Calculated properties

Formula & Space group & Case & Functional & Remark & Result \\
\hline
bare TiN(100) & - & reaction [C3H7O]* + Ru(EtCp)2 → EtCp* + [C3H7O]Ru(EtCp) (Ru(EtCp)2 = bis(ethylcyclopentadienyl)ruthenium) at a full inhibitor layer of isopropanol (bound by iPrOH → C3H7O* + ½ H2; 5.0 per nm²), 1.78 nm² cell, gas at 10 Pa & transition-state theory on r2SCAN+rVV10 & not checked against measurements; from a constrained structure, not a true saddle; its electronic state is in doubt; the final products' energy is unknown; with estimated vibrations & lg(r_net / s⁻¹) per site, competing pathways excluded, T = 150 °C -99.0; lg(r_net / s⁻¹) per site, competing pathways excluded, T = 250 °C -80.3; lg(r_net / s⁻¹) per site, competing pathways excluded, T = 350 °C -67.5 \\
a-TiO2 (4.1 OH/nm²) & - & MoCl5 adsorbed on a full inhibitor layer of ethanol (bound by EtOH + OH* → C2H5O* + H2O; 4.1 per nm²), less one molecule per cell,, 1.46 nm² supercell & optB88-vdW//r2SCAN+rVV10 & not checked against measurements; one patch of a glass that a learned potential made & energy of molecular adsorption, with negative values meaning bound -1.52 eV \\
low-density a-InGaZnO4 model with ρ = 5.53 g·cm⁻³ & - & O atom (neighbours Ga at 1.85 Å (which has 4 O), Ga at 1.87 Å (4 O), Zn at 2.02 Å (4 O)), pristine, quenched model 2 & r2SCAN ΔSCF & not checked against measurements; a learned potential made the glass & O 1s BE shift vs. mean O BE of the defect-free film 0.40 eV \\
bare Ru(0001) slab & - & reaction RuCpEt(CO)2 → C9H9O2Ru* + H* (by C-H scission; RuCpEt(CO)2 = dicarbonyl(cyclopentadienyl)(ethyl)ruthenium) at a full inhibitor layer of butanethiol (bound by BuSH → C4H9S* + ½ H2; 5.7 per nm²), 1.57 nm² supercell, gas pressure 10 Pa & transition-state theory on r2SCAN+rVV10 & not checked against measurements; from a constrained structure, not a true saddle; the inhibitors move aside, over an unknown barrier; with estimated vibrations & Arrhenius activation energy of the reaction from the adsorbed state at 250 °C 4.92 eV; log10 of the prefactor of the reaction from the adsorbed state in s⁻¹ at 250 °C 11.0; log10 of the forward rate constant from the adsorbed state (s⁻¹) at 250 °C -36.4; log10 of the reactive sticking coefficient at 250 °C -51.4 \\
orthorhombic NiSi & Pnma, orthorhombic & unsupported (001) film with a thickness of 0.84 nm, made, atomic layers: 12, termination: Si on Ni (both surfaces), as-cut outer layer spacing: 0.59 Å, adsorbate: O (ordered, top surface), coverage: 5.9 atoms/nm², temperature: 300 K, current direction: [010] & DFT (r2SCAN) & not checked against measurements & ballistic conductance per unit width 5.34 G₀/nm; ballistic conductance per unit cross-sectional area 0.495 ×10¹⁵ S/m²; ballistic conductance per unit area relative to bulk 0.874; relative conductivity σ/σ_bulk (constant-τ approximation, same τ for both) 0.652 \\
the gas-phase reaction NH2Cl → NHCl + H & - & - & CCSD(T)//PBE0-D3(BJ) & not checked against measurements & reaction enthalpy for bond cleavage at 298 K 383.0 kJ mol⁻¹ \\
NiCl2(10-14) & - & reaction Ni* + 2 Cl* + 2 PF3(g) → Ni vacancy + NiCl2(PF3)2(g) at a top Ni atom (originally bonded to 5 Cl), 1.44 nm² cell & r2SCAN+rVV10 & not checked against measurements & overall reaction energy per atom removed 1.45 eV \\
orthorhombic Sc5Rh2In4 & Pbam, orthorhombic & axis convention c < a < b & DFT (r2SCAN) & - & lattice parameter a 7.672 angstrom; b lattice parameter 17.568 angstrom; lattice parameter c 3.341 angstrom \\
Ir(111) (clean surface) & - & C atom (bonded to H, 2 C and Zr; one of 5 alike) of intact adsorbed ZrCp(NMe2)3, adsorbed at an areal density of 0.98/nm² & r2SCAN+rVV10 & at best metastable, as a reacted form is lower & internuclear distance of the carbon-hydrogen bond 1.08 angstrom; length of the shortest carbon–carbon bond 1.40 angstrom; max. C-C bond distance 1.42 angstrom; internuclear distance of the carbon-zirconium bond 2.65 angstrom; vertical offset Δz from the highest non-H atom of the pre-adsorption surface 5.2 angstrom \\
gaseous N,N'-dimethyl-2,4-pentanediimine (enamine) (Hnacnac) & - & C atom (bonded to 3 H and C; C-C 1.51 Å), molecule in vacuo & r2SCAN ΔSCF on r2SCAN+rVV10 geometries & - & carbon 1s ionisation energy referred to the vacuum level and calibrated against one measured line 290.25 eV; C 1s chemical shift referenced to the carbon atom bonded to 4 H in the free CH4 molecule -0.59 eV; initial-state part of BE(C 1s) − BE(1s of C bonded to 4 H in CH4 gas) 0.24 eV; final-state contribution to the C 1s core-level shift relative to C bonded to 4 H in gas-phase CH4 -0.83 eV \\
diamond cubic Si & Fd-3m & Co on Si's site, charge +1, no free-carrier scattering & r2SCAN + T-matrix and Boltzmann transport & this method missed its lab check on dopants that give free carriers & critical defect concentration for a 10% drop in κ_L at room temperature 7.6e+18 cm⁻³; critical defect concentration for a 50% drop in κ_L at room temperature 1.4e+20 cm⁻³ \\
o-HfO2 (Pca2₁, polar) & - & (101) orientation, 0% biaxial strain, uniform P reversal, polar ↔ spacer layer exchange & r2SCAN+rVV10 & not checked against measurements & polarisation switching barrier 75.9 meV per formula unit; half of the polarisation reversal 2P_s along the c-axis 54.0 μC/cm2; spontaneous polarisation normal to the film surface, P_s,⊥ 38.8 μC/cm2 \\
In-Ga-Zn oxide (amorphous, 2:1:3 metal atomic ratio) & - & O atom (bonded to 2 In and 1 Zn; 3.14 Å from the defect) at an O vacancy (charge 0; the missing O was bonded to 2 In and 1 Zn; nearest metals Zn at 1.7 Å, In at 1.9 Å, In at 2.1 Å, In at 3.3 Å and Zn at 3.5 Å) & LAK on r2SCAN geometries & such values missed their lab check; a learned potential made the glass; it may ionize in a larger cell & ¹⁷O quadrupole coupling constant (C_Q) 4.06 MHz \\
gaseous CuCp(CO)⁺ & - & doublet, cation of: carbonyl(cyclopentadienyl)copper & ωB97X-D3(BJ) & - & Cu Hirshfeld charge 0.49 e; Hirshfeld charge of the cyclopentadienyl ligand 0.35 e; carbonyl ligand Hirshfeld charge q(CO) 0.16 e; Hirshfeld spin on Cu 0.16; sum of Hirshfeld atomic spin populations over the Cp ligand 0.82; Hirshfeld spin population of the CO ligand 0.02 \\
gas-phase ion-pair dissociation e⁻ + BCl2I → BCl2⁺ + I⁻ + e⁻ & - & - & B2GP-PLYP-D3(BJ)//ωB97X-D3(BJ) & not checked against measurements & thermochemical onset at 0 K 7.77 eV \\
a 6-atom Al cluster on 4H-SiC(0001), with one H on each top Si atom & - & unreacted with the surface & DFT (PBEsol) & the same calculation in r2SCAN+rVV10 missed its lab check; a larger cell may hold a lower, longer shape & energy of the heaped or upright form less the flat-lying form -1.37 eV \\
alpha-quartz SiO2 & P3221 & interstitial F, in the growth that favours it most, with chemical potentials relative to the elements of -2.55 eV for F & r2SCAN with HSE06 band edges & a lower state may be missing; the guest may have taken a host atom's site; not checked against measurements & E_form at the VBM (q = +1) 1.97 eV \\
bare (100) face of W & - & one impact of a neutral 8 eV He atom, θ = 0° from the surface normal, impact parameters b_1 = 1.41 Å and b_2 = 1.74 Å (both top-layer W), T_slab = 0 K, depth = 0 at the topmost host atom, negative above & r2SCAN molecular dynamics & one trajectory, not a mean & distance from the projectile to the nearest atom at 24.2 fs 1.43 angstrom; distance from the projectile to the nearest atom at 27.3 fs 1.59 angstrom; distance from the projectile to the nearest atom at 36.1 fs 2.34 angstrom; distance from the projectile to the nearest atom at 39.7 fs 2.53 angstrom; distance from the projectile to the nearest atom at 43.2 fs 2.86 angstrom; distance from the projectile to the nearest atom at 50 fs 3.79 angstrom \\
B_S point defect in suspended monolayer 1T-HfS2 & - & - & hybrid DFT (HSE06) & such sites, shapes and spins missed their lab check & d(B–S) to the nearest neighbour at q = -1 1.97 angstrom; Bader charge of B for the defect in charge state -1 -0.86 e; M_tot (spin only, q = -2) 1 μB; d(B–Hf) to the nearest neighbour at q = -2 2.21 angstrom; Bader charge of B for the defect in charge state -2 -1.34 e \\
gas-phase abstraction Ir(MeCp)(chd) + O → Ir(cyclo[C(CH2)CHCHCHCH])(chd) + OH & - & chd: 1,3-cyclohexadiene & ωB97X-D3(BJ) & - & 298 K reaction entropy at 1 bar 23.9 J/(mol K); zero-point energy difference (products minus reactants) -14.1 kJ mol⁻¹ \\
gas-phase reaction SiF3(OSiH3) → SiF3 + OSiH3 & - & - & a collision-limit estimate on r2SCAN-D4//PBE0-D3(BJ) & not checked against measurements & log10(k∞,max/s⁻¹) at 200 °C -44.4; log10(k∞,max/s⁻¹) at 300 °C -33.5; log10(k∞,max/s⁻¹) at 400 °C -25.7 \\
a-Al2O3 (7.2 OH/nm²) & - & reaction C8H17S* + H* → OctSH at a full inhibitor layer of 1-octanethiol (bound by OctSH + OH* → C8H17S* + H2O; 4.5 per nm²), 1.11 nm² supercell & optB88-vdW//r2SCAN+rVV10 & r2SCAN+rVV10 missed its lab check on layers' densities and losses; one patch of a glass that a learned potential made; the saddle may be that of another motion; the slab has a lower form & reaction barrier 1.15 eV \\
pair of neutral N and Cr atoms in vacuum & - & lowest electronic state found, classical scattering, repulsive part of the potential, vs. center-of-mass energy & scalar-relativistic r2SCAN & not checked against measurements & MTCS at 100 eV 1.88 Å²; MTCS at 300 eV 1.13 Å²; MTCS at 1000 eV 0.535 Å²; MTCS at 3000 eV 0.219 Å² \\
cubic Mo & Im-3m, cubic & atomic F_ads on the (110) face, F adsorbed at the step and coordinated to 2 Mo in the edge row, on unreconstructed stepped (5 4 -1) with 11.5 Å terraces and steps parallel to [1-11], one F every 8.1 Å along the step & r2SCAN+rVV10 on rescaled PBEsol geometries & not checked against measurements & energy relative to the most stable terrace site -0.66 eV \\